hydrogenated amorphous silicon (a-Si:H) containing 10% hydrogen (H12Si108 supercell), reaction Si-H + H2O → Si-OH + H2 of one molecule with one Si-H bond, at one 1.5 Å bond picked for a low transition state, with the attacked Si bonded to H at 1.50, Si at 2.32, Si at 2.37 and Si at 2.38 Å, and the leaving H to 1 Si, with the molecule beside it, before it reacts / r²SCAN+rVV10 (remark: a learned potential made the glass; other bonds change too) / attacked-Si Bader charge: 0.51 e / net Bader charge on the departing H: -0.63 e / Bader charge on the O atom of the molecule: -1.36 e / Bader charge on the transferred H atom: 0.66 e
stepped silicon (001)-(2×1) surface, rebonded SB edge structure, all other surface sites capped by H, reaction C2H2(g) → C2H2* (addition to dangling bonds; one C atom bonds to each site) at two neighbouring rebonded atoms at a step's foot (bare Si and bare Si), cell cross-section 4.73 nm² parallel to the surface / RPBE//r²SCAN+rVV10 (remark: r2SCAN+rVV10 missed its lab check on barriers; a barrierless path may exist) / activation energy from the adsorbed state: -0.05 eV / energy of the transition state above the separated reactants: -0.61 eV / activation energy for the back reaction: 2.24 eV / energetic span δE, max(Ej − Ei) with state j after state i: 0.00 eV